First-principles data

Q: What does r2SCAN+rVV10 give for Er2TiS5 in I4/mmm?
A: The atomic volume is 18.9 Å3/atom.

Q: What does r2SCAN give for GeIrO3 in Pm?
A: The net magnetic moment μ is 0.00 μ_B/atom.

Task: estimate the r2SCAN result for B3O3N in P63/mmc.
Answer: mass density 2.34 g/cm³, decomposition energy ΔE_d (compound minus competing phases) 82 meV/atom and cohesive energy per atom 6.68 eV/atom

Q: What does r2SCAN+U give for VO in Pmmn?
A: The mass density is 5.55 g/cm³ and the decomposition energy ΔE_d (compound minus competing phases) is -2 meV/atom.
Experimentally, VO (Fm-3m) has a density of 5.758 g/cm³.

Task: estimate the r2SCAN+U result for Zr2MoO6 in P-1.
Answer: E(lowest collinear) − E(spin spiral) 0.0 meV per magnetic atom, angle away from parallel or antiparallel alignment for the spiral's nearest rotating spins 0.00 deg and twist rate of the spin spiral 0 ° per nm

Q: What does r2SCAN+DMFT at 600 K with a fixed double counting, paramagnetic give for ScFeAl in Imma (double counting: fixed, bands: r2scan, kelvin: 600)?
A: The calculated paramagnetic-phase band gap from dynamical mean-field theory is 0.0 eV, the maximum persistent local magnetic moment along one axis in the paramagnetic state (DMFT) is 0.90 μB and the largest DMFT instantaneous on-site magnetic moment (z component) is 1.92 μB.

Q: What does r2SCAN+rVV10 give for Ti5Te6 in P-31c (spin polarisation off)?
A: The calculated E_gap is 0.00 eV.

Q: What does r2SCAN+rVV10 give for Sn2IrO6 in P21/c?
A: The formation energy per atom is -1.59 eV/atom.

Task: estimate the r2SCAN result for the (021) surface of Cr6PdGa4 in Cmc21.
Answer: surface energy σ 1.56 J/m²

Task: estimate the HSE06 result for Cu2MoO5 in C2/m.
Answer: calculated smallest direct gap 3.16 eV

Q: What does r2SCAN+rVV10 give for TiSe2 in R-3c?
A: The net magnetic moment μ is 0.00 μ_B/atom.

Q: What does r2SCAN+rVV10 give for AgGaSn in F-43m (spin polarisation off)?
A: The mass density is 7.49 g/cm³, the cohesive energy per atom is 3.10 eV/atom and the D(E_F) is 0.289 per eV per atom.

Task: estimate the r2SCAN result for In2SiO5 in Pnma.
Answer: net magnetic moment μ 0.00 μ_B/atom

Q: What does r2SCAN give for MnRh2O5H in P63/mmc?
A: The formation energy per atom is -1.25 eV/atom.

Q: What does r2SCAN give for Zr7B3 in P-6m2?
A: The formation energy per atom is -0.47 eV/atom.

Task: estimate the r2SCAN result for ScMn2Ir3Si3 in Pnma.
Answer: bulk modulus B_0 175 GPa